Computed values

We ran harmonic transition-state theory on r2SCAN+rVV10//rev-vdW-DF2 on the surface reaction cyclo[CCHCHCHCHCH](ads) → cyclo[CCCHCHCHCH](ads) + H(ads) on Mo(110) (remark: the same calculation in rev-vdW-DF2 missed its lab check on barriers) and found that its lg(k_fwd/s⁻¹) at 200 °C is 5.2, its lg(k_fwd/s⁻¹) at 300 °C is 6.7, its lg(k_fwd/s⁻¹) at 400 °C is 7.7 and its log10 of the reverse rate constant in s⁻¹ at 300 °C, per site at unit coverages is 1.8. When the conversion of adsorbed Mo(NH2)I to adsorbed Mo(HI)(NH) on Mo/N-terminated β-Mo2N(001) is calculated with harmonic transition-state theory on rev-vdW-DF2 (remark: this method missed its lab check on barriers; the program warned about an electronic state; a lower path, on which other bonds change too, may exist; the barrier may be too low, as DFT didn't follow the whole path), the lg(k_fwd/s⁻¹) at 200 °C is -19.9, the lg(k_fwd/s⁻¹) at 300 °C is -14.1 and the lg(k_fwd/s⁻¹) at 400 °C is -10.0. We ran harmonic transition-state theory on RPBE//rev-vdW-DF2 on CH2C(CH)N* dissociation to CH2CN* + CH* on TaSi2(10-12)-Si and found that its lg(k_fwd/s⁻¹) at 200 °C is 6.0, its lg(k_fwd/s⁻¹) at 300 °C is 7.3, its lg(k_fwd/s⁻¹) at 400 °C is 8.2 and its log10 of the reverse rate constant in s⁻¹ at 300 °C, per site at unit coverages is 8.0. When the reaction CCCC* → CCC* + C* on Si-terminated tetragonal WSi2(112) is calculated with harmonic transition-state theory on optB88-vdW//rev-vdW-DF2 (remark: the same calculation in rev-vdW-DF2 missed its lab check on barriers; the surface itself rearranges; the barrier may be too low, as DFT didn't follow the whole path; the barrier may be far too high, as the path may not begin at the reactant's lowest pose), the lg(k_fwd/s⁻¹) at 200 °C is -1.6, the lg(k_fwd/s⁻¹) at 300 °C is 1.1, the lg(k_fwd/s⁻¹) at 400 °C is 3.1 and the log10 of the reverse rate constant in s⁻¹ at 300 °C, per site at unit coverages is 1.5. When the bond-breaking step that turns adsorbed TiCl2 into adsorbed TiCl plus chlorine adatom on N/Ti-terminated TiN(100) is calculated with harmonic transition-state theory on optB88-vdW//rev-vdW-DF2 (remark: the same calculation in rev-vdW-DF2 missed its lab check on barriers; the saddle has no imaginary mode on a rigid slab), the lg(k_fwd/s⁻¹) at 200 °C is -4.2, the lg(k_fwd/s⁻¹) at 300 °C is -1.2, the lg(k_fwd/s⁻¹) at 400 °C is 0.9 and the log10 of the reverse rate constant in s⁻¹ at 300 °C, per site at unit coverages is 10.8. We ran harmonic transition-state theory on r2SCAN+rVV10//rev-vdW-DF2 on the reaction cyclo[CCCHCHCH]* → cyclo[CCCCHCH]* + H* on Sc/Si-terminated ScSi(010) (axes c < a < b) (remark: the same calculation in rev-vdW-DF2 missed its lab check on barriers; the barrier may be too low, as DFT didn't follow the whole path) and found that its lg(k_fwd/s⁻¹) at 200 °C is -1.4, its lg(k_fwd/s⁻¹) at 300 °C is 1.0, its lg(k_fwd/s⁻¹) at 400 °C is 2.8 and its log10 of the reverse rate constant in s⁻¹ at 300 °C, per site at unit coverages is 2.3. We ran harmonic transition-state theory on r2SCAN+rVV10//rev-vdW-DF2 on Al(N(CH3)2)* dissociating to Al* + N(CH3)2* on IrAl(110) terminated by both Al and Ir (remark: the same calculation in rev-vdW-DF2 missed its lab check on barriers) and found that its lg(k_fwd/s⁻¹) at 200 °C is -3.4, its lg(k_fwd/s⁻¹) at 300 °C is -0.8, its lg(k_fwd/s⁻¹) at 400 °C is 1.0 and its log10 of the reverse rate constant in s⁻¹ at 300 °C, per site at unit coverages is 8.8. We ran harmonic transition-state theory on r2SCAN+rVV10//rev-vdW-DF2 on the surface reaction cyclo[CCH2CH2CHCHCHCH2CH](ads) → cyclo[CCCH2CH2CHCHCHCH2](ads) + H(ads) on Rh(211) (remark: the same calculation in rev-vdW-DF2 missed its lab check on barriers; the slab's lower magnetic state isn't used) and found that its lg(k_fwd/s⁻¹) at 200 °C is 11.1, its lg(k_fwd/s⁻¹) at 300 °C is 11.4, its lg(k_fwd/s⁻¹) at 400 °C is 11.7 and its log10 of the reverse rate constant in s⁻¹ at 300 °C, per site at unit coverages is 3.5. When H2O* + F* → HF* + OH* on Ru(0001) is calculated with harmonic transition-state theory on rev-vdW-DF2 (remark: this method missed its lab check on barriers; a lower minimum lies just before the saddle), the common logarithm of the rate constant of the forward reaction in s⁻¹ per site, at 200 °C and unit coverages is 10.1, the common logarithm of the rate constant of the forward reaction in s⁻¹ per site, at 300 °C and unit coverages is 10.5 and the common logarithm of the rate constant of the forward reaction in s⁻¹ per site, at 400 °C and unit coverages is 10.9. When SiBrI2(ads) → SiI2(ads) + Br(ads) on hexagonal MoSi2(10-11) (Si termination) is calculated with harmonic transition-state theory on r2SCAN+rVV10//rev-vdW-DF2 (remark: the same calculation in rev-vdW-DF2 missed its lab check on barriers; the surface itself rearranges), the lg(k_fwd/s⁻¹) at 200 °C is 8.8, the lg(k_fwd/s⁻¹) at 300 °C is 9.5, the lg(k_fwd/s⁻¹) at 400 °C is 10.0 and the log10 of the reverse rate constant in s⁻¹ at 300 °C, per site at unit coverages is 1.8. We ran harmonic transition-state theory on optB88-vdW//rev-vdW-DF2 on the reaction COOH* → CO2* + H* on N-terminated ε-TaN(10-11) (remark: the same calculation in rev-vdW-DF2 missed its lab check on barriers) and found that its lg(k_fwd/s⁻¹) at 200 °C is 10.2, its lg(k_fwd/s⁻¹) at 300 °C is 10.6, its lg(k_fwd/s⁻¹) at 400 °C is 10.9 and its log10 of the reverse rate constant in s⁻¹ at 300 °C, per site at unit coverages is -0.6. We ran harmonic transition-state theory on optB88-vdW//rev-vdW-DF2 on the reaction Ni(cyclo[CCHCHCHCH])(Cp)* → Ni(Cp)* + cyclo[CCHCHCHCH]* on Ni(111) (remark: the same calculation in rev-vdW-DF2 missed its lab check on barriers; no saddle, and the path may rise further) and found that its lg(k_fwd/s⁻¹) at 200 °C is 4.1, its lg(k_fwd/s⁻¹) at 300 °C is 5.6, its lg(k_fwd/s⁻¹) at 400 °C is 6.6 and its log10 of the reverse rate constant in s⁻¹ at 300 °C, per site at unit coverages is 10.9. When the bond-breaking step that turns adsorbed AlClF into adsorbed AlCl plus fluorine adatom on Al/Rh-terminated RhAl(110) is calculated with harmonic transition-state theory on RPBE//rev-vdW-DF2, the lg(k_fwd/s⁻¹) at 200 °C is 4.9, the lg(k_fwd/s⁻¹) at 300 °C is 6.3, the lg(k_fwd/s⁻¹) at 400 °C is 7.3 and the log10 of the reverse rate constant in s⁻¹ at 300 °C, per site at unit coverages is 10.4. We ran harmonic transition-state theory on optB88-vdW//rev-vdW-DF2 on the reaction Cu(iPr-amd)* → Cu(CH3CH(CH3)NC(CH3)NC(CH3)CH3)* + H* on Cu(111) (iPr-amd: N,N'-diisopropylacetamidinate) (remark: the same calculation in rev-vdW-DF2 missed its lab check on barriers) and found that its lg(k_fwd/s⁻¹) at 200 °C is 6.4, its lg(k_fwd/s⁻¹) at 300 °C is 7.6, its lg(k_fwd/s⁻¹) at 400 °C is 8.5, its log10 of the reverse rate constant in s⁻¹ at 300 °C, per site at unit coverages is 5.1 and its log10 of the reactive sticking coefficient at 300 °C is 0.0. When the reaction SiF4* → SiF3* + F* on Si-terminated PtSi(011) (axes b < a < c) is calculated with harmonic transition-state theory on rev-vdW-DF2 (remark: this method missed its lab check on barriers), the lg(k_fwd/s⁻¹) at 200 °C is 3.1, the lg(k_fwd/s⁻¹) at 300 °C is 4.6, the lg(k_fwd/s⁻¹) at 400 °C is 5.6, the log10 of the reverse rate constant in s⁻¹ at 300 °C, per site at unit coverages is -4.6 and the log10 of the reactive sticking coefficient at 300 °C is -8.7. When the reaction SiCl4* → SiCl3* + Cl* on Si-terminated HfSi(210) (axes b < c < a) is calculated with harmonic transition-state theory on r2SCAN+rVV10//rev-vdW-DF2 (remark: the same calculation in rev-vdW-DF2 missed its lab check on barriers; the saddle is mainly another motion than the bond's breaking), the lg(k_fwd/s⁻¹) at 200 °C is 9.1, the lg(k_fwd/s⁻¹) at 300 °C is 9.7, the lg(k_fwd/s⁻¹) at 400 °C is 10.1, the log10 of the reverse rate constant in s⁻¹ at 300 °C, per site at unit coverages is -9.3 and the log10 of the reactive sticking coefficient at 300 °C is -0.7.